Calculated properties

β-Si3N4 (space group P63/m), C on N's site next to O on N's site by DFT-r2SCAN (remark: the host may rearrange around C_N–O_N(-2); C_N–O_N(-1) is lower with its parts further apart) → metastable E(-/2-) - E_VBM 3.64 eV
BaGe2Pt (space group Cmcm) by DFT-r2SCAN → platinum electric field gradient (Vzz) 13.6 ×10²¹ V/m², ηQ(Pt) 0.66
TeZn (space group P63mc), p-type carriers by HSE06 + SOC → (S²σ/τ)_max at T = 300 K 4.4 ×10¹⁰ W/(m K² s), (S²σ/τ)_max at T = 600 K 12 ×10¹⁰ W/(m K² s), (S²σ/τ)_max at T = 900 K 20 ×10¹⁰ W/(m K² s)
Ac4Ir2Rh (space group C2/m) by DFT-r2SCAN → iridium electric field gradient (Vzz) -16.8 ×10²¹ V/m², ηQ(Ir) 0.07, Ir quadrupolar coupling constant CQ (absolute value) 332 MHz, highest Ir NQR frequency 166 MHz
CrCu2Se4 (space group I-42m) by GW (G0W0@HSE06) → theoretical electronic band gap Eg with SOC included 0.73 eV
Al13Mn4Si4 (space group F-43m) by r2SCAN + SOC → Mn orbital magnetic moment (spin quantization axis along [1 1 −1]) 0.009 μB, Mn orbital magnetic moment (spin quantization axis along [1 −1 0]) 0.009 μB
Ir3K2O9 (space group I23) by DFT-r2SCAN → Ir quadrupolar coupling constant CQ (absolute value) 409 MHz, highest Ir NQR frequency 218 MHz
SnGeTe2 (space group Pnma) by r2SCAN + SOC (remark: The undoped crystal's own electrons and holes change the coefficient by 10 μV/K or more up to 10¹⁸ per cm³ at 300 K, up to 10¹⁹ at 600 K and up to 10²⁰ at 900 K, and the second set's often at heavier doping and lower temperature too. Those values, of which some even have their sign reversed, hang on the gap, and on giving electrons and holes the same relaxation time. r2SCAN usually makes a gap too narrow. HSE06 gives these bands a gap of 0.47 eV) → thermoelectric power of the undoped crystal at 300 K with density-of-states scattering -295 uV/K, thermoelectric power of the undoped crystal at 600 K with density-of-states scattering -196 uV/K, thermoelectric power of the undoped crystal at 900 K with density-of-states scattering -160 uV/K
Si(001)–ErPt3 interface by DFT-r2SCAN → γ_int -0.62 J/m2
AsCaMn2O4 (space group C2) by r2SCAN+U → theoretical energy gap 1.5 eV
Sc3TiCu4 (space group P4/mmm) by DFT-r2SCAN → Néel temperature 178 K, TMF 230 K, θCW 176 K
BaAg2SnSe4 (space group I222) by GW (G0W0@r2SCAN) → theoretical energy gap 1.2 eV [observed: band gap 1.42 eV (orthorhombic)]
N6Sm2Sr3U (space group C2/m) by DFT-r2SCAN (remark: 4f levels left out) → E_form (SOC) -1.476 eV atom⁻¹
CaAlO(BO3) (space group Ccc2), Al on B's site, in the growth that favours it most by r2SCAN with HSE06 band edges → formation energy (charge +1, Fermi level at VBM) 0.16 eV
V8N(100) on top of bcc W(100) by r2SCAN+rVV10 (remark: the work of separation and contact potential missed their lab checks) → interfacial contact potential -0.76 eV
Ce2CsSe6 (space group Immm) by r2SCAN+rVV10 → mean atoms-in-molecules (AIM) charge on Cs 0.80 e, mean atoms-in-molecules (AIM) charge on Ce 1.82 e, mean atoms-in-molecules (AIM) charge on Se -0.74 e